Simulation summary

HSE06 on r²SCAN geometries run on amorphous mixed oxide of indium, gallium and zinc in the atomic proportions 1:3:2, Ga atom (bonded to 4 O; 3.85 Å from the defect) at an O vacancy holding one H (charge +1; as H on metal; the missing O was bonded to 1 In and 2 Ga; nearest metals Ga at 1.8 Å, In at 2.1 Å, Ga at 2.8 Å, Ga at 3.2 Å and Ga at 3.2 Å) (remark: such values missed their lab check; a learned potential made the glass) finished: ⁷¹Ga quadrupole coupling constant (C_Q) = 19.1 MHz
HSE06 on r²SCAN geometries run on amorphous mixed oxide of indium, gallium and zinc in the atomic proportions 1:2:1, Ga atom (bonded to 4 O at 1.82 to 1.87 Å) (the higher in coupling of 2 such), pristine, quenched model 3 (remark: such values missed their lab check; a learned potential made the glass) finished: ⁷¹Ga quadrupole coupling constant (C_Q) = 7.3 MHz
LAK on r²SCAN geometries run on amorphous InGaZnO₄ with a low mass density of 5.53 g cm⁻³, Ga atom (bonded to 3 O and 1 H; to 4 O without the defect; 1.70 Å from the defect) at an O vacancy holding one H (charge -1; as H on metal; the missing O was bonded to 1 Ga and 2 Zn; nearest metals Zn at 1.8 Å, Zn at 2.5 Å, Ga at 2.7 Å, Zn at 3.4 Å and Ga at 3.8 Å) (remark: such values missed their lab check; a learned potential made the glass; metals trap two of the electrons, and in HSE06 such forms are almost never as stable as charge +1) finished: ⁷¹Ga quadrupole coupling constant (C_Q) = 19.5 MHz
r2SCAN run on amorphous In-Ga-O with In:Ga = 3:1, Ga atom (bonded to 5 O; 3.83 Å from the defect) at an O vacancy (charge 0; the missing O was bonded to 3 In and 1 Ga; nearest metals Ga at 1.6 Å, In at 1.9 Å, In at 2.4 Å, In at 2.5 Å and In at 3.7 Å) (remark: such values missed their lab check; a learned potential made the glass) finished: ⁷¹Ga quadrupole coupling constant (C_Q) = 13.5 MHz, asymmetry parameter η of the electric field gradient tensor = 0.11